First-principles data

Au₅InS₄ [No. 2] / r2SCAN (remark: doubtful: it includes the strain energy of another functional's geometry) / heat of formation -0.2 eV/atom
CuAgC₈N₆ [No. 8] / LDA (remark: doubtful: it includes the strain energy of another functional's geometry) / heat of formation 0.5 eV/atom